* ordered BaIn2.5Al1.5 (C222), tin incorporated on the aluminum sublattice (5-fold site), 1/9 substitution: DFT (PBEsol) substitution energy -0.14 eV